According to r²SCAN+rVV10, α-PbO2-type SnO2 has a shear modulus of 91 GPa and a Young's modulus of 239 GPa. Measurements on SnO2 (P42/mnm) find a Young's modulus of 233 GPa. Measurements on SnO2 (cassiterite (rutile structure), P42/mnm) find a shear modulus of 101.8 GPa (298 K, isotropic average).

At the optB86b-vdW level, Br1 Mo3 S3 in R-3 shows a net magnetic moment of 0.00 μB per atom.